crystal; case; theory; remark; result
rutile TiO2 with 1 Ti replaced by Mg and 1 oxygen vacancy in a supercell of 8 formula units; (001) epilayer, +2% biaxial strain, most stable atomic arrangement identified, sp. gr. Cm, ideal rutile crystal axes chosen so that a ≤ b; PBEsol on r2SCAN+rVV10 geometries; not checked against measurements; "average a-axis dynamical effective charge of oxygen -2.62 e; site-averaged b-axis Born effective charge of oxygen -2.62 e; Born effective charge along c averaged over all O ions -3.14 e"
rutile TiO2 with 2 Al for Ti and 1 O vacancy in 8 formula units; lowest arrangement found, (100) film at +1% biaxial strain, space group P1, the ideal rutile cell's axes; PBEsol on r2SCAN+rVV10 geometries; not checked against measurements; "average a-axis dynamical effective charge of oxygen -2.50 e; site-averaged b-axis Born effective charge of oxygen -2.56 e; Born effective charge along c averaged over all O ions -3.01 e"
anatase TiO2 with 7 Ge for Ti in 8 formula units; one quasi-random cell, stress-free, space group P-42m, the ideal anatase cell's axes a ≤ b; PBEsol on r2SCAN+rVV10 geometries; not checked against measurements; "average a-axis dynamical effective charge of oxygen -2.21 e; site-averaged b-axis Born effective charge of oxygen -2.21 e; Born effective charge along c averaged over all O ions -2.07 e"
rutile TiO2 with 2 Ti replaced by Ga and 1 oxygen vacancy in a supercell of 8 formula units; (110) film with in-plane lattice fixed to SnO2, most favorable arrangement found, P1 symmetry, a ≤ b in the ideal rutile frame; PBEsol on r2SCAN+rVV10 geometries; "not checked against measurements; for one orientation of the dopants"; "average a-axis dynamical effective charge of oxygen -2.53 e; site-averaged b-axis Born effective charge of oxygen -2.60 e; Born effective charge along c averaged over all O ions -2.84 e"
perovskite SrTiO3 with 1 Y and 1 Ta both substituting for Ti per 4 formula units; zero-stress geometry in P1, lowest-energy atomic arrangement found, axes chosen so that a_pc ≤ b_pc ≤ c_pc; PBEsol on r2SCAN+rVV10 geometries; not checked against measurements; "average a-axis dynamical effective charge of oxygen -2.86 e; site-averaged b-axis Born effective charge of oxygen -2.73 e; Born effective charge along c averaged over all O ions -2.74 e"
perovskite compound PbSnO3; space group R3c, zero stress, pseudocubic axes with a ≤ b ≤ c; PBEsol on r2SCAN+rVV10 geometries; not checked against measurements; "average a-axis dynamical effective charge of oxygen -2.69 e; site-averaged b-axis Born effective charge of oxygen -2.69 e; Born effective charge along c averaged over all O ions -2.69 e"
a (110) superlattice of rock-salt MgO and BeO; 7 and 1 cation planes in turn, stress-free, space group Pm, pseudocubic axes a ≤ b; PBEsol on r2SCAN+rVV10 geometries; not checked against measurements; "average a-axis dynamical effective charge of oxygen -1.95 e; site-averaged b-axis Born effective charge of oxygen -1.95 e; Born effective charge along c averaged over all O ions -1.95 e"
rutile TiO2 with 1 Ti replaced by Si in a supercell of 8 formula units; coherent (110) epitaxy on IrO2, film symmetry Cm, indexed on the ideal rutile cell with a ≤ b; PBEsol on r2SCAN+rVV10 geometries; "not checked against measurements; for one orientation of the dopants"; "average a-axis dynamical effective charge of oxygen -2.93 e; site-averaged b-axis Born effective charge of oxygen -2.93 e; Born effective charge along c averaged over all O ions -2.92 e"
perovskite compound SrTiO3; (110) film at +1% biaxial strain, space group Cc, pseudocubic axes a ≤ b; PBEsol on r2SCAN+rVV10 geometries; "not checked against measurements; its symmetry isn't settled"; "average a-axis dynamical effective charge of oxygen -3.22 e; site-averaged b-axis Born effective charge of oxygen -3.22 e; Born effective charge along c averaged over all O ions -3.05 e"
(Y, Cl) co-doped rutile TiO2 with 1 Y replacing Ti and 1 Cl replacing O in 8 formula units; lowest-energy configuration in the search, zero-stress geometry, symmetry Cm, a ≤ b along the parent rutile axes; PBEsol on r2SCAN+rVV10 geometries; "not checked against measurements; its symmetry isn't settled"; "average a-axis dynamical effective charge of oxygen -2.73 e; site-averaged b-axis Born effective charge of oxygen -2.74 e; Born effective charge along c averaged over all O ions -3.20 e; average a-axis dynamical effective charge of chlorine -1.34 e; site-averaged b-axis Born effective charge of chlorine -1.34 e; Born effective charge along c averaged over all Cl ions -1.59 e"
rutile TiO2 with 2 Al for Ti and 1 O vacancy in 8 formula units; lowest arrangement found, (101) film strained 50% of the way to the lattice of RuO2, space group P1, the ideal rutile cell's axes; PBEsol on r2SCAN+rVV10 geometries; not checked against measurements; "average a-axis dynamical effective charge of oxygen -2.56 e; site-averaged b-axis Born effective charge of oxygen -2.53 e; Born effective charge along c averaged over all O ions -3.02 e"
TiO2 in the anatase structure with Ti-site substitution of 3 Ge per 8 f.u.; single quasirandom supercell with P2 symmetry at zero stress, a ≤ b along the ideal anatase axes; PBEsol on r2SCAN+rVV10 geometries; not checked against measurements; "average a-axis dynamical effective charge of oxygen -2.71 e; site-averaged b-axis Born effective charge of oxygen -2.71 e; Born effective charge along c averaged over all O ions -2.52 e"
rutile TiO2 with 2 Al for Ti and 1 O vacancy in 16 formula units; lowest arrangement found, (100) film clamped to the lattice of RuO2, space group P1, the ideal rutile cell's axes; PBEsol on r2SCAN+rVV10 geometries; "not checked against measurements; the rutile cell can't hold a distortion that may lower it"; "average a-axis dynamical effective charge of oxygen -2.79 e; site-averaged b-axis Born effective charge of oxygen -2.76 e; Born effective charge along c averaged over all O ions -3.11 e"
(Al, F) co-doped rutile TiO2 with 1 Al replacing Ti and 1 F replacing O in 8 formula units; most energetically favorable configuration examined, (101) film epitaxially constrained to the RuO2 lattice, symmetry P1, ideal rutile parent-cell axes; PBEsol on r2SCAN+rVV10 geometries; "not checked against measurements; for one orientation of the dopants"; "average a-axis dynamical effective charge of oxygen -2.92 e; site-averaged b-axis Born effective charge of oxygen -2.81 e; Born effective charge along c averaged over all O ions -3.36 e; average a-axis dynamical effective charge of fluorine -1.61 e; site-averaged b-axis Born effective charge of fluorine -1.56 e; Born effective charge along c averaged over all F ions -1.68 e"
perovskite compound LaLuO3; coherent (001) layer, biaxial misfit strain u_m = 0%, Pnma phase, pseudo-cubic axes ordered a ≤ b; PBEsol on r2SCAN+rVV10 geometries; not checked against measurements; "average a-axis dynamical effective charge of oxygen -2.71 e; site-averaged b-axis Born effective charge of oxygen -2.53 e; Born effective charge along c averaged over all O ions -2.71 e"
rutile TiO2 with 2 Ti replaced by Al and 1 oxygen vacancy in a supercell of 16 formula units; (110) film with in-plane lattice fixed to SnO2, most favorable arrangement found, P1 symmetry, a ≤ b in the ideal rutile frame; PBEsol on r2SCAN+rVV10 geometries; "not checked against measurements; the rutile cell can't hold a distortion that may lower it; for one orientation of the dopants"; "average a-axis dynamical effective charge of oxygen -2.52 e; site-averaged b-axis Born effective charge of oxygen -2.54 e; Born effective charge along c averaged over all O ions -2.91 e"